1. tetragonal BrCa2H2I (space group #99), on the lattice of Sr2H2BrI: LDA (remark: without LO-TO splitting) top zone-centre optical mode 896 1/cm